First-principles data

crystal, symmetry, theory, formation energy [eV per atom]
tetragonal La2Ir4Ge3As, #115, r2SCAN meta-GGA, -0.89
triclinic BeCrSnF6, #1, r2SCAN+U+rVV10, -2.84